{"compound": "rock-salt lead selenide", "space_group": "Fm-3m", "system": "(001) facet, 15.6 Å thick", "method": "DFT-PBE", "calculated direct band gap [eV]": 0.775, "expt.": "bulk PbSe (rocksalt, Fm-3m): smallest direct gap 0.29 eV (300 K, direct)"}